Computed values

crystal & space group & case & functional & result \\
\hline
AlBa$_2$SbO$_6$ & Fm$\bar{3}$m & Cd$_{Al}$, 1 out of 4 & DFT-PBEsol & substitution energy E$_{sub}$ 6.77 eV \\
intermetallic Ca$_2$Pd$_6$Sn & P$\bar{3}$ & neutral Ca$_{Pd}$, supercell size: 27 atoms, reference: pure elements & DFT-PBEsol & ΔE$_f$ 0.04 eV \\